DFT results

## U2(PO4)3 [Cc]
r2SCAN+U results
average Bader charge of U: 2.95 e
average Bader charge of P: 3.90 e
average Bader charge of O: -1.47 e